compound	space group	theory	remark	alloy formation enthalpy from the Pm-3m parent compounds Mn3Co and Mn3Pt [meV atom⁻¹]
trigonal Mn-Co-Pt compound Mn9CoPt2	P-3m1	TM	not the ground state; doubtful: it includes the strain energy of another functional's geometry	13.79